Compound  Space group  Functional  Result
Cd3 O4 Zn1  P-43m, No. 215  r2SCAN  ⟨V_Bader⟩(Cd) 17.3 Å³; ⟨V_Bader⟩(Zn) 11.1 Å³; ⟨V_Bader⟩(O) 14.3 Å³
CaLaAu2Sb2  P63/mmc  r2SCAN+rVV10  ⟨V_Bader⟩(Ca) 15.2 Å³; ⟨V_Bader⟩(La) 21.7 Å³; ⟨V_Bader⟩(Au) 27.1 Å³; ⟨V_Bader⟩(Sb) 32.8 Å³
LiLaW2O8  P-1  r2SCAN  ⟨V_Bader⟩(Li) 3.6 Å³; ⟨V_Bader⟩(La) 18.0 Å³; ⟨V_Bader⟩(W) 9.1 Å³; ⟨V_Bader⟩(O) 15.1 Å³
F2 O1 Te1  Pca2_1, No. 29  r2SCAN+rVV10  ⟨V_Bader⟩(Te) 16.1 Å³; ⟨V_Bader⟩(O) 14.3 Å³; ⟨V_Bader⟩(F) 16.1 Å³
Ca1 Mg1 Pt1 Sn1  Cmc2_1, No. 36  r2SCAN  ⟨V_Bader⟩(Ca) 14.5 Å³; ⟨V_Bader⟩(Mg) 7.4 Å³; ⟨V_Bader⟩(Pt) 34.2 Å³; ⟨V_Bader⟩(Sn) 32.6 Å³
Co1 Pt3  R-3m, No. 166  r2SCAN  ⟨V_Bader⟩(Co) 10.4 Å³; ⟨V_Bader⟩(Pt) 15.8 Å³
Pr2(C2O4)(HPO3)2·4H2O  P-1, No. 2  r2SCAN  ⟨V_Bader⟩(Pr) 16.7 Å³; ⟨V_Bader⟩(H) 3.7 Å³; ⟨V_Bader⟩(C) 5.1 Å³; ⟨V_Bader⟩(P) 3.7 Å³; ⟨V_Bader⟩(O) 17.5 Å³
Cl1 Pr1 S1  P2_1/c, No. 14  r2SCAN+rVV10  ⟨V_Bader⟩(Pr) 19.7 Å³; ⟨V_Bader⟩(S) 31.0 Å³; ⟨V_Bader⟩(Cl) 31.8 Å³
Ca2 Ge1 Pt2  C2/c, No. 15  r2SCAN  ⟨V_Bader⟩(Ca) 13.8 Å³; ⟨V_Bader⟩(Pt) 27.7 Å³; ⟨V_Bader⟩(Ge) 22.2 Å³
MnPd12Au3  P4/mmm  r2SCAN  ⟨V_Bader⟩(Mn) 10.8 Å³; ⟨V_Bader⟩(Pd) 15.3 Å³; ⟨V_Bader⟩(Au) 17.2 Å³
Cu3 Te12 Y7  P1, No. 1  r2SCAN+rVV10  ⟨V_Bader⟩(Y) 16.2 Å³; ⟨V_Bader⟩(Cu) 15.8 Å³; ⟨V_Bader⟩(Te) 42.7 Å³
Cr1 Pt3 Si4 Y2  P-4m2, No. 115  r2SCAN  ⟨V_Bader⟩(Y) 14.8 Å³; ⟨V_Bader⟩(Cr) 12.5 Å³; ⟨V_Bader⟩(Pt) 25.1 Å³; ⟨V_Bader⟩(Si) 13.3 Å³
Cd1 S2 Zn1  R3m, No. 160  r2SCAN  ⟨V_Bader⟩(Cd) 19.8 Å³; ⟨V_Bader⟩(Zn) 13.9 Å³; ⟨V_Bader⟩(S) 27.9 Å³
O12 Pr1 Sb5  R-3m, No. 166  r2SCAN  ⟨V_Bader⟩(Pr) 16.2 Å³; ⟨V_Bader⟩(Sb) 14.1 Å³; ⟨V_Bader⟩(O) 13.8 Å³
Cr2 Na3 S6 Zr1  C2/m, No. 12  r2SCAN  ⟨V_Bader⟩(Na) 8.9 Å³; ⟨V_Bader⟩(Cr) 10.5 Å³; ⟨V_Bader⟩(Zr) 12.4 Å³; ⟨V_Bader⟩(S) 28.0 Å³
MgZnMnSiO6  Cmce  r2SCAN+U  ⟨V_Bader⟩(Mg) 4.4 Å³; ⟨V_Bader⟩(Zn) 10.2 Å³; ⟨V_Bader⟩(Mn) 7.2 Å³; ⟨V_Bader⟩(Si) 2.9 Å³; ⟨V_Bader⟩(O) 13.6 Å³